Calculated properties

MgIrAgIn [#216]
functional: DFT-PBEsol
cell volume per atom: 16.8 Å³/atom

Hf<sub>2</sub>ZrSiSe<sub>8</sub> [#111]
functional: mBJ
remark: doubtful
reciprocal of the direction-averaged inverse hole effective mass: 0.578 m0

HfTi<sub>2</sub>Fe<sub>3</sub>Co<sub>3</sub>Ga<sub>3</sub> [#44]
functional: DFT-HSE06
formation energy: -0.18 eV per atom

HfZr<sub>3</sub>S<sub>3</sub>Se<sub>5</sub> [#8], at 4 GPa
functional: PET-OMat-S+D3(BJ) (machine-learned potential)
cell volume per atom: 21.6 Å³/atom

In<sub>2</sub>GaTe<sub>2</sub>S [#99], at 1 GPa
functional: r²SCAN+D3(BJ)
dilatation ΔV/V: -3.223 %

Sc<sub>2</sub>AlNbO<sub>7</sub> [#12], C2/m order with 0% unlike pairs
functional: optPBE-vdW
theoretical E<sub>g</sub>: 1.64 eV

Y<sub>2</sub>Zn<sub>2</sub>Tl [#127]
functional: DFT-r2SCAN
polycrystalline shear modulus in the Voigt-Reuss-Hill approximation: 35.53 GPa
modulus of elasticity (Hill average): 90.72 GPa
single-crystal elastic constant C11: 111.8 GPa
single-crystal elastic constant C12: 32.00 GPa
single-crystal elastic constant C13: 59.28 GPa
single-crystal elastic constant C33: 84.66 GPa

Au2CdGeS4 [Amm2]
functional: BEEF-vdW
density of electronic states g(E) within roughly 0.2 eV on either side of the Fermi level: 0.339 states/eV per atom